Simulation summary

According to r2SCAN with HSE06 band edges, interstitial Zn in 10H-ZnS [P63mc] (in the growth that favours it most) (remark: further charges may be stable) has a defect formation energy at the valence band maximum (q = +2) of -1.29 eV, a defect formation energy at the valence band maximum (q = +1) of 0.95 eV and a defect formation energy at the valence band maximum (q = 0) of 3.33 eV.
At the r2SCAN with HSE06 band edges level, a K atom occupying a Ba lattice site in rhombohedral NaBa3TaO6 [R-3c, no. 167] shows an emission FWHM at 300 K for electron capture in charge state 0 of 0.67 eV.
According to r2SCAN with HSE06 band edges, the H interstitial in monoclinic SrO2 [C2/c, no. 15] has an unpaired electron number in the q = +1 state of 0.00, an unpaired electron number in the q = 0 state of 1 and an unpaired electron number in the q = -1 state of 0.00.
According to hybrid DFT (HSE06), a statistically disordered mixed crystal of CuAlxRh1−xO2 (x = 0.233) [R-3m, no. 166] has a calculated band gap in the presence of spin-orbit coupling of 2.55 eV.
According to hybrid DFT (HSE06), an Y atom occupying a Ti lattice site next to an Al atom occupying a Ti lattice site in anatase TiO2 [I41/amd, no. 141] has a transition level ε(0/−2) measured from the VBM of 1.26 eV and a transition level ε(0/−2) measured down from the CBM of 2.38 eV.
At the r2SCAN+rVV10 level, trigonal Gd2GeCl2 [P-3m1, no. 164] shows an E_exfol of 13.8 meV/Å^2, an energy cost per atom of exfoliating a layer of 41 meV atom⁻¹, a depth of the monolayer valence band maximum below the vacuum level of 4.52 eV, a monolayer electron affinity of 4.13 eV and a layer height h from lowest to highest nucleus of 6.41 angstrom.
According to r2SCAN+rVV10, the (100) surface of Rb5GeP3 [Pnma] (ending in Rb over Rb and P, from the bulk band edges) has an electron affinity χ of 1.48 eV.
At the DFT (r2SCAN) level, a statistically disordered mixed crystal of Cu2Hg0.5Co0.5SnS4 [I-42m, no. 121] shows an enthalpy of formation of -0.42 eV atom⁻¹.